{"formula": "Sr3CaAl8", "sg": "Cm", "case": "neutral Sr vacancy (next to 12 Al, 3 Ca and 1 Sr), 36-atom cell, from the pure elements", "xc": "r²SCAN", "remark": "doubtful", "formation energy [eV]": 1.95}
{"formula": "intermetallic LaAgCuZn3", "sg": "P-6m2, hexagonal", "case": "neutral missing Zn atom, relative to the pure elements, supercell of 36 atoms", "xc": "MACE-MPA-0 (machine-learned potential)", "formation energy [eV]": 1.16}